| Crystal | Space group | Theory | Density of states within about 0.2 eV of the Fermi level [states/eV per atom] |
|---|---|---|---|
| rhombohedral Hf2In2C | R-3m | HSE06 hybrid DFT | 0.287 |